{"formula": "rhombohedral Mg6BeTe7", "sg": "R3", "xc": "PET-OMAD-S (machine-learned potential)", "shear modulus (Hill average) [GPa]": 13.59, "Young's modulus (Hill average) [GPa]": 36.37, "elastic constant C11 [GPa]": 58.50, "elastic constant C12 [GPa]": 28.34, "elastic constant C13 [GPa]": 25.07, "elastic constant C33 [GPa]": 63.14}
{"formula": "rhombohedral PrRbSe2", "sg": "R-3m", "case": "under 2 GPa pressure", "xc": "LDA (VWN)", "mean Fermi velocity [10⁵ m/s]": 0.274, "spin polarisation near the Fermi level [%]": 100, "largest spin moment on one atom [μB]": 2.028}
{"formula": "orthorhombic Cd2PbSe2Te", "sg": "Immm", "xc": "TM", "remark": "doubtful: it includes the strain energy of another functional's geometry", "formation energy [eV per atom]": -0.4}
{"formula": "orthorhombic InTi3O", "sg": "Cmcm", "xc": "r2SCAN", "volume [Å³ per atom]": 15}
{"formula": "trigonal MoZrHfS6", "sg": "P-31m", "xc": "vdW-DF-cx", "remark": "doubtful: it includes the strain energy of another functional's geometry", "formation energy [eV per atom]": -1.4}
{"formula": "NbMoPt6", "sg": "P4/mmm", "xc": "MACE-MPA-0 (machine-learned potential)", "elastic constant C44 [GPa]": 102.3, "Poisson's ratio (Hill average)": 0.344, "longitudinal speed of sound in a polycrystal [km/s]": 4.639, "transverse speed of sound in a polycrystal [km/s]": 2.262, "elastic Debye temperature [K]": 301.1}
{"formula": "tetragonal Al4CuCo3", "sg": "P4/mmm", "case": "uniaxial ε_[100] = +2.4%, ε_⊥ = 0", "xc": "PBEsol", "calculated band gap [eV]": 0.0}
{"formula": "rhombohedral BiInZnTe", "sg": "R3m", "xc": "r2SCAN+D3(BJ)", "remark": "doubtful: it includes the strain energy of another functional's geometry", "formation energy [eV per atom]": -0.2}
{"formula": "trigonal Be7HgS5Se3", "sg": "P3m1", "xc": "SevenNet-0 (machine-learned potential)", "formation energy [eV per atom]": -0.8}
{"formula": "pyrite-type palladium difluoride", "xc": "PET-OMAD-S (machine-learned potential)", "bulk modulus [GPa]": 115}
{"formula": "rhombohedral Mg3BeS2Se2", "sg": "R3m", "xc": "PET-OMAD-S (machine-learned potential)", "elastic constant C44 [GPa]": 12.27, "Poisson's ratio (Hill average)": 0.362, "longitudinal speed of sound in a polycrystal [km/s]": 5.219, "transverse speed of sound in a polycrystal [km/s]": 2.429, "elastic Debye temperature [K]": 290.7}
{"formula": "Co6PtPd", "sg": "P4/mmm", "case": "+2.4% uniaxial strain along [110]", "xc": "LDA", "density of states within about 0.2 eV of the Fermi level [states/eV per atom]": 1.167, "spin polarisation near the Fermi level [%]": -71.42, "largest spin moment on one atom [μB]": 1.821}